At the RPBE//rev-vdW-DF2 level, the reaction AlH3(N(CH3)3)* → AlH2(N(CH3)3)* + H* on Al/Ni-terminated NiAl(110) precovered with 2.4 acac per nm² (1.64 nm² cell, acac: acetylacetonate) (remark: the clean surface's cell may differ in width) shows a transition-state destabilization relative to the clean surface, both energies referenced to the gas (positive = less stable) of 1.30 eV.
At the r2SCAN level, P substituting for Al at the coincidence interface of RuAl(110) with Ti-terminated TiN(111) (solute substitution for Al at a distance of 1.3 Å from the interface plane, one solute per 1.64 nm², 13:21 surface-cell coincidence, 11.3° rotation, strain on TiN 1.7% and -1.2%) (remark: not checked against measurements; an idealized interface, with no sites tried inside the TiN) shows a solute binding energy relative to a substitutional site in bulk RuAl, negative if bound of -0.10 eV.